Simulation summary

Task: estimate the AM05 result for VNbCO in #156.
Answer: density of states within about 0.2 eV of the Fermi level 0.495 states/eV per atom and mean Fermi velocity 3.043 10⁵ m/s

Q: What does r²SCAN give for ZrVWC2 in #160 (remark: without LO-TO splitting)?
A: The highest zone-center phonon is 665 cm⁻¹.

Q: What does PBEsol give for LiNi2Sn in Fm-3m (remark: without LO-TO splitting)?
A: The highest zone-center phonon is 410 cm⁻¹.

Q: What does r²SCAN give for Ti2CuAl in #123?
A: The phonon-limited resistivity at 300 K is 33.8 μΩ cm.